{"formula": "K3Sb", "sg": "P63/mmc", "xc": "r²SCAN", "remark": "doubtful", "hole mass (harmonic mean over directions) [m_e]": 1.500}
{"formula": "Mg3P2", "sg": "P-3m1", "xc": "GGA-PBE", "hole mass (harmonic mean over directions) [m_e]": 0.265}
{"formula": "ordered Hf0.5Zr0.5O2", "sg": "P-4m2", "xc": "GGA-PBEsol", "remark": "doubtful", "hole mass (harmonic mean over directions) [m_e]": 1.605}
{"formula": "Cd5F5LiO3", "sg": "R3m", "case": "+1% (0001) biaxial strain, out-of-plane dimension fixed", "xc": "GGA-PBEsol", "remark": "doubtful", "hole mass (harmonic mean over directions) [m_e]": 1.727}
{"formula": "MgO4Sn2Zn", "sg": "P4mm", "xc": "PBE+D3(BJ)", "hole mass (harmonic mean over directions) [m_e]": 0.684}
{"formula": "ordered Cd0.5Zn0.5F2", "case": "2D slab, uniaxially strained by +3.6% along a shortest lattice vector", "xc": "GGA-PBEsol", "remark": "doubtful", "hole mass (harmonic mean over directions) [m_e]": 2.962}
{"formula": "Y2MgZrO6", "sg": "P21/c", "xc": "GGA-PBEsol", "remark": "doubtful", "hole mass (harmonic mean over directions) [m_e]": 1.248}
{"formula": "orthorhombic tridymite (O2Si)", "sg": "C2221", "xc": "RPBE", "remark": "doubtful", "hole mass (harmonic mean over directions) [m_e]": 2.761}
{"formula": "ordered IrCl1.5Br1.5", "sg": "Pm", "xc": "r²SCAN", "hole mass (harmonic mean over directions) [m_e]": 2.255}
{"formula": "SeTeW", "sg": "P-6m2", "xc": "r2SCAN+D3(BJ)", "hole mass (harmonic mean over directions) [m_e]": 0.626}
{"formula": "cadmium dolomite (C2CdMgO6)", "xc": "GGA-PBE", "remark": "doubtful", "hole mass (harmonic mean over directions) [m_e]": 2.985}
{"formula": "AlGaO3", "sg": "Cm", "xc": "LAK", "hole mass (harmonic mean over directions) [m_e]": 3.617}
{"formula": "BiCdClO2", "sg": "P21/m", "case": "+0.5% uniaxial strain parallel to [001]", "xc": "PBE+D3(BJ)", "remark": "doubtful", "hole mass (harmonic mean over directions) [m_e]": 2.241}
{"formula": "Sc2SeTe2", "case": "sheet, -2.4% uniaxial strain in its plane, at right angles to a shortest lattice vector", "xc": "GGA-PBEsol", "hole mass (harmonic mean over directions) [m_e]": 0.159, "energy relative to the unstrained cell [meV/atom]": 3.764, "uniaxial stress, positive in tension [N/m]": -1.764}
{"formula": "ordered Mg0.25Zn0.75Te", "sg": "P63mc", "xc": "GGA-PBEsol", "hole mass (harmonic mean over directions) [m_e]": 0.270}
{"formula": "In3O6Sc", "sg": "R3", "xc": "GGA-PBE", "remark": "doubtful", "hole mass (harmonic mean over directions) [m_e]": 2.037}
{"formula": "SbTe3Tl3", "sg": "R3m", "case": "strained +3% in shear between [1-100] and [0001]", "xc": "GGA-PBE", "hole mass (harmonic mean over directions) [m_e]": 0.486, "energy relative to the unstrained cell [meV/atom]": 0.360, "shear stress [GPa]": 0.108}
{"formula": "K2O6TaV", "sg": "Amm2", "case": "(001) plane strained biaxially by -1.5%", "xc": "GGA-PBEsol", "remark": "doubtful", "hole mass (harmonic mean over directions) [m_e]": 1.674}
{"formula": "AgAlN4Si2", "sg": "I-4", "xc": "PBE+D2", "hole mass (harmonic mean over directions) [m_e]": 1.055}
{"formula": "Cs2SrSnCl6", "sg": "P4/mmm", "xc": "GGA-PBE", "hole mass (harmonic mean over directions) [m_e]": 0.230}
{"formula": "CdO8Sc4Zn", "sg": "F-43m", "case": "keeping the CdZnIn4O8 lattice", "xc": "RPBE", "remark": "doubtful", "hole mass (harmonic mean over directions) [m_e]": 0.975}
{"formula": "B2InN7Sc4", "sg": "Cm", "case": "(001) plane strained biaxially by -0.5%", "xc": "GGA-PBE", "hole mass (harmonic mean over directions) [m_e]": 0.609, "energy relative to the unstrained cell [meV/atom]": 0.506, "mean in-plane stress, positive in tension [GPa]": -1.199}
{"formula": "Ni3Rb2S4", "sg": "Fmmm", "case": "under uniaxial strain of -2.25% in the [010] direction, other dimensions fixed", "xc": "LAK", "remark": "doubtful", "hole mass (harmonic mean over directions) [m_e]": 1.781}
{"formula": "Al2BaHfO6", "sg": "R3", "xc": "GGA-PBE", "hole mass (harmonic mean over directions) [m_e]": 1.308}
{"formula": "LuNbO6Pb2", "sg": "P4/mmm", "xc": "GGA-PBEsol", "remark": "doubtful", "hole mass (harmonic mean over directions) [m_e]": 0.795}
{"formula": "AlGaO4Zn", "sg": "Imma", "case": "(001) plane strained biaxially by +2.4%", "xc": "GGA-PBE", "remark": "doubtful", "hole mass (harmonic mean over directions) [m_e]": 1.460}
{"formula": "BaHf2O6Sr", "sg": "P4/mmm", "case": "under uniaxial strain of +2.4% in the [001] direction, other dimensions fixed", "xc": "rev-vdW-DF2", "remark": "doubtful", "hole mass (harmonic mean over directions) [m_e]": 1.188}
{"formula": "α-Ga4GeO8", "xc": "r²SCAN", "hole mass (harmonic mean over directions) [m_e]": 3.186}
{"formula": "Os4GeSi3", "sg": "R3", "case": "-3% biaxial strain in the (11-20) plane", "xc": "mBJ", "hole mass (harmonic mean over directions) [m_e]": 0.975}
{"formula": "ScGaAl6N8", "sg": "C2/m", "xc": "GGA-PBEsol", "hole mass (harmonic mean over directions) [m_e]": 0.530}
{"formula": "Ge2SbScTe5", "sg": "P3m1", "xc": "GGA-PBEsol", "hole mass (harmonic mean over directions) [m_e]": 0.126}
{"formula": "Ge2SeSn2Te3", "sg": "Pm", "xc": "DFT-LDA", "remark": "doubtful: the gap is so narrow that the bands may be inverted", "hole mass (harmonic mean over directions) [m_e]": 0.320}